{"compound": "β-Si3N4(0001) surface bearing 6.0 NH2 and 6.0 NH per nm², with 4.0 HF per nm² adsorbed", "system": "removal of one surface atom as NH3(g), 1.50 nm² surface cell", "method": "HSE06//r2SCAN+rVV10", "remark": "not checked against measurements; an upper bound", "removal energy (at the easiest site found, with any ligands taken from the surface) [eV]": 0.33}
{"compound": "amorphous form of Ga2O3", "system": "Ga atom (neighbours O at 1.77, 1.82, 1.85 and 1.88 Å; nearest metal Ga at 2.75 Å; 4.29 Å from the defect) at an O vacancy holding one H (charge 0; as H on metal; the missing O was bonded to 3 Ga; nearest metals Ga at 1.8 Å, Ga at 1.9 Å, Ga at 2.1 Å, Ga at 3.1 Å and Ga at 3.3 Å)", "method": "r2SCAN", "remark": "not checked against measurements; a learned potential made the glass; this method's Ga and In couplings were 30 to 70% too small in two measured radicals; the isotropic part lacks core polarization; this form is never the stable one in HSE06", "isotropic ⁶⁹Ga hyperfine coupling [MHz]": 58.9, "principal ⁶⁹Ga hyperfine value (smallest in size) [MHz]": 56.6, "principal ⁶⁹Ga hyperfine value (middle in size) [MHz]": 58.0, "principal ⁶⁹Ga hyperfine value (largest in size) [MHz]": 62.1}
{"compound": "Ni", "space_group": "Fm-3m", "system": "Cu on Ni's site at the 1/2⟨110⟩ edge dislocation, Burgers vector 1/2⟨110⟩, line along ⟨112⟩, glide plane (111), one defect per 8.7 Å of line", "method": "RPBE", "distance from Cu to its nearest atom (in the bulk) [Å]": 2.53, "Löwdin charge of Cu (in the bulk) [e]": 0.38, "Hirshfeld moment of Cu (in the bulk) [μB]": 0.01}
{"compound": "gaseous InMe2(AsH3)", "system": "name: (arsine)dimethylindium", "method": "binary-encounter-Bethe (BEB) theory on Hartree-Fock orbitals with an ωB97M-V threshold", "remark": "not checked against measurements", "peak total electron-impact ionization cross section [Å²]": 15.9, "electron energy at the peak of the ionization cross section [eV]": 66}
{"compound": "zinc selenide (ZnSe)", "space_group": "F-43m", "system": "(111) ISF, n-type, carrier concentration 10×10²⁰ cm⁻³", "method": "HSE06 on r2SCAN geometries", "remark": "not checked against measurements; the cell has little or no gap", "fault energy [mJ/m²]": 20.7}
{"compound": "clean Rh(111)", "system": "surface Rh atom (bonded to H and 9 Rh; level with the adsorbate-free surface's top heavy atom; one of 2 alike) beside reacted EtSH (split into C2H5S (on Rh) and H (on Rh)), surface coverage 1.01 nm⁻²", "method": "RPBE ΔSCF on r2SCAN+rVV10 geometries", "remark": "its lab check passed, but had no case like this; other products may be lower", "core-level Rh 3d5/2 binding energy (from the Fermi level, calibrated to one measured line) [eV]": 306.81, "core-level Rh 3d5/2 binding-energy shift (relative to the substrate's own line) [eV]": -0.41}
{"compound": "free-standing (110) slab of polar orthorhombic (Pca21) Hf0.5Zr0.5O2 with 10 cation layers", "system": "adsorbate-free, polar along c, Hf and Zr ordered in alternate layers", "method": "r2SCAN+rVV10", "remark": "not checked against measurements", "mean bond length of O bound to 2 cations (at the surface) [Å]": 2.00, "mean Bader charge of O bound to 2 cations (at the surface) [e]": -1.26, "mean bond length of O bound to 3 cations (at the surface) [Å]": 2.11, "mean Bader charge of O bound to 3 cations (at the surface) [e]": -1.31}
{"compound": "non-crystalline In-Zn oxide of metal composition In:Zn = 1:1", "system": "O atom (bonded to 1 In and 3 Zn; 3.92 Å from the defect) at an O vacancy holding one H (charge -1; as H on metal; the missing O was bonded to 3 In and 1 Zn; nearest metals In at 1.7 Å, In at 2.3 Å, In at 2.5 Å, In at 2.5 Å and Zn at 3.5 Å)", "method": "LAK on r2SCAN geometries", "remark": "such values missed their lab check; a learned potential made the glass; it may ionize in a larger cell; metals trap two of the electrons, and in HSE06 such forms are almost never as stable as charge +1; the sign means little, as η is near 1", "quadrupole coupling C_Q of ¹⁷O [MHz]": -2.38}
{"compound": "hydrogen interstitial defect in amorphous In-Ga-Zn oxide of metal composition In:Ga:Zn = 10:1:1", "system": "177-atom model no. 7", "method": "DD-PBE0", "remark": "a learned potential made the glass; not checked against measurements", "transition level below conduction band (+1/-1, between each charge's most stable site, counting only the hydride at -1) [eV]": -0.72, "transition level below conduction band (+1/-1, between each charge's most stable site) [eV]": -0.40}
{"compound": "bare Cu(100)", "system": "ordered monolayer of the sulfonic acid C18H38O3S (R-SO3H → RSO3* + ½ H2, R = octadecyl)", "method": "optB88-vdW on rev-vdW-DF2 geometries", "remark": "not checked against measurements; a small difference, which magnifies errors", "reaction energy per added molecule (on going from 3.94 to 4.51 per nm², negative if favourable) [eV]": -4.0, "reaction energy per added molecule (on going from 4.51 to 5.26 per nm², negative if favourable) [eV]": -3.1}
{"compound": "zinc-blende BP", "space_group": "F-43m", "system": "interstitial Li, with the pure elements as reservoirs", "method": "r2SCAN with HSE06 band edges", "remark": "a lower state may be missing; not checked against measurements", "formation energy with Fermi level in mid gap [eV]": 1.17, "most stable charge with Fermi level in mid gap [e]": 1}
{"compound": "hydrogenated amorphous silicon nitride (SiN:H) with 20% H (modelled as Si44N62H26)", "system": "reaction Si-N + H2 → Si-H + H-N of one molecule with one Si-N bond, at one 1.8 Å bond picked as typical, with the attacked Si bonded to 4 N, and the leaving N to 3 Si at angles of 113° and 140° to the bond", "method": "r2SCAN+rVV10", "remark": "barely checked against measurements; the glass is a bond-switching model; probably about 0.2 eV too low, to judge by coupled cluster on molecules", "transition-state energy (relative to the free gas and the empty glass) [eV]": 2.47, "activation barrier (from the molecule's lowest state beside the bond) [eV]": 2.41}
{"compound": "clean Pt(111)", "system": "O atom (in MoO2; bonded to Mo; one of 2 alike) of the adsorbed product of the step MoO2Cl* → MoO2* + Cl* (earlier: MoO2Cl2 dissociates at its bond to Cl), surface coverage 0.94 nm⁻²", "method": "r2SCAN ΔSCF on r2SCAN+rVV10 geometries", "remark": "not checked against measurements; the program warned about the relaxation's electronic state; the product may have lower forms", "core-level O 1s binding-energy shift (relative to O bonded to Mo in gaseous MoO2Cl2, after adding the adsorbate-free surface's work function) [eV]": -3.55, "initial-state part of the O 1s shift (relative to O bonded to Mo in gaseous MoO2Cl2, after adding the adsorbate-free surface's work function) [eV]": -0.79, "final-state (screening) part of the O 1s shift (relative to O bonded to Mo in gaseous MoO2Cl2, after adding the adsorbate-free surface's work function) [eV]": -2.76}
{"compound": "non-crystalline In–Ga–Zn oxide with [In]:[Ga]:[Zn] = 1:1:2", "system": "O atom (bonded to 2 In, 1 Ga and 1 Zn at 1.86 to 2.26 Å), undefected host, quenched structure no. 6", "method": "LAK on r2SCAN geometries", "remark": "such values missed their lab check; a learned potential made the glass", "quadrupole coupling C_Q of ¹⁷O [MHz]": -2.29}
{"compound": "4H-SiC:B (P63mc, [B] = 1.0×10²¹ cm⁻³, 2.08% of C sites)", "system": "ordered neutral k-site dopants, 4 Si neighbors, undoped-host lattice (r2SCAN), site sym. 3m, w/o SOC", "method": "r2SCAN", "remark": "the same calculation in HSE06 missed its lab check; another form is close in energy, and other methods may prefer it", "calculated change in the band gap on doping (between the host-like band edges) [eV]": -0.134}
{"compound": "CH3NCH2CHN(CH2)CH3(ads) on NiSi(111) with Ni/Si termination", "method": "rev-vdW-DF2", "shortest bond from adsorbate C to surface Si [Å]": 1.93, "shortest bond from adsorbate N to surface Ni [Å]": 2.15, "shortest bond from adsorbate N to surface Si [Å]": 1.76, "longest C-N bond length within the adsorbate [Å]": 1.52, "C-C bond length within the adsorbate [Å]": 1.56}